DFT results

the gas-phase reaction HfMeCl3 → HfCl3 + Me by CCSD(T)//PBE0-D3(BJ) (remark: not checked against measurements) → BDE_298 321.0 kJ mol⁻¹
gas-phase reaction SnCl3(OAc) → SnCl3 + OAc by ωB97M-V//PBE0-D3(BJ) (remark: not checked against measurements) → BDE_298 359.8 kJ mol⁻¹, reaction Gibbs free energy at 298 K and 1 bar 303 kJ mol⁻¹, reaction Gibbs free energy at 500 K and 1 bar 263 kJ mol⁻¹, reaction Gibbs free energy at 700 K and 1 bar 224 kJ mol⁻¹